DFT results

Q: What does PBEsol on HSE06 geometries give for the vacancy–F complex (V_Si–F_i) in diamond cubic Si (charge -1, spin 1, about C3v symmetry, nucleus: Si with 4 Si at 2.35 to 2.36 Å, 3.89 Å from the atom with the most spin, mean of 3 alike) (remark: the isotropic part lacks core polarization)?
A: The ²⁹Si a_iso is -10.3 MHz and the silicon-29 dipolar hyperfine coupling constant (A∥ − A_iso)/2 is -1.38 MHz.

Q: What does PBEsol on HSE06 geometries give for a substitutional Co impurity at the Si site (Co_Si) in 4H-SiC in P63mc (4H polytype, charge 0, spin 1/2, on the hexagonal site of Si, about Cs symmetry, nucleus: Si with 4 C at 1.88 to 1.90 Å, 3.06 Å from the atom with the most spin, mean of 4 alike) (remark: may be spin-contaminated; the isotropic part lacks core polarization)?
A: The ²⁹Si a_iso is -2.99 MHz and the silicon-29 dipolar hyperfine coupling constant (A∥ − A_iso)/2 is -0.40 MHz.

Task: estimate the r2SCAN on HSE06 geometries result for the vacancy–F complex (V_Ge–F_i) in zinc-blende Si0.5Ge0.5 (an ordered alloy, charge -2, spin 1/2, about Cs symmetry, nucleus: Si with 4 Ge at 2.39 to 2.41 Å, 2.39 Å from the atom with the most spin, mean of 2 alike) (remark: the isotropic part lacks core polarization).
Answer: ²⁹Si a_iso -9.40 MHz and silicon-29 dipolar hyperfine coupling constant (A∥ − A_iso)/2 -2.27 MHz

Task: estimate the DD-PBE0 on HSE06 geometries result for a substitutional Fe impurity at the Si site (Fe_Si) in α-quartz SiO2 in P3221 (charge -2, spin 2, about C2 symmetry, nucleus: Si with 4 O at 1.56 to 1.65 Å, 3.11 Å from the atom with the most spin, mean of 2 alike) (remark: the isotropic part lacks core polarization).
Answer: ²⁹Si a_iso -3.46 MHz and silicon-29 dipolar hyperfine coupling constant (A∥ − A_iso)/2 -0.52 MHz

Q: What does r2SCAN on HSE06 geometries give for a substitutional Sn impurity at the Si site (Sn_Si) in sinoite (Si2N2O) (charge -1, spin 1/2, about C1 symmetry, nucleus: Si with 1 O at 1.64 Å and 3 N at 1.66 to 1.72 Å, 3.09 Å from the atom with the most spin) (remark: this charge is never the stable one; the isotropic part lacks core polarization)?
A: The ²⁹Si a_iso is 6.29 MHz and the silicon-29 dipolar hyperfine coupling constant (A∥ − A_iso)/2 is -0.90 MHz.

Task: estimate the HSE result for C on Si's site next to a vacancy of Si in beta-Si3N4 in P63/m (charge 0, spin 1, about C1 symmetry, nucleus: Si with 4 N at 1.70 to 1.80 Å, 1.7 Å from the atom with the most spin) (remark: the ground state is unsure; the isotropic part lacks core polarization).
Answer: ²⁹Si a_iso 15.8 MHz and silicon-29 dipolar hyperfine coupling constant (A∥ − A_iso)/2 -0.84 MHz